Calculated properties

According to PBEsol, neutral antisite B on the Mn sublattice in TaMnB4 (P6/mmm, no. 191) (48-atom cell, from the pure elements) has a formation energy E_f of 3.8 eV. According to HSE06, a neutral As vacancy (next to 4 Ga) in Ga5AlAs2Sb4 (Cm, no. 8) (36-atom cell, from the pure elements) (remark: doubtful: it includes the strain energy of another functional's geometry) has a formation energy E_f of 3.5 eV. According to optB88-vdW, a neutral Se vacancy (site 1 of 2) in La4SSe5 (Immm) (30-atom cell, from the pure elements) (remark: doubtful: it includes the strain energy of another functional's geometry) has a formation energy E_f of 4.0 eV. At the SevenNet-0 (machine-learned potential) level, neutral antisite Zn on the Si sublattice (site 1 of 3) in La2Rh3ZnSi4 (P-4m2, no. 115) (40-atom cell, from the pure elements) shows a formation energy E_f of 1.0 eV.